Rh-site Mn at the [11̄0] symmetric tilt Σ3 (112) grain boundary in CsCl-type RhAl (substitutional at the most open Rh site, one solute per 0.87 nm²) was studied in r2SCAN (remark: not checked against measurements), where its E_seg vs. substitutional solute in bulk RhAl (E_seg < 0: segregation favored) equals -0.17 eV.